Task: estimate the DFT (r2SCAN) result for cubic ordered W0.5Mo0.5Re (space group Fm-3m, cubic).
Answer: theoretical electronic band gap 0.00 eV

Q: What does r²SCAN+U give for monoclinic Co3F8 (space group C2/m, monoclinic)?
A: The magnetic moment per atom is 0.45 μB/atom.